Calculated properties

- amorphous HfO2 film surface with an areal OH density of 6.7/nm², HfCl4 adsorbed on a full inhibitor layer of 1,2-ethanedithiol (bound by ethanedithiol + OH* → C2H5S2* + H2O; 3.3 per nm²), less one molecule per cell,, simulation cell cross-section 1.19 nm²: r²SCAN+rVV10 (remark: not checked against measurements; one patch of a glass that a learned potential made) E_ads of the molecule (negative = bound) -1.29 eV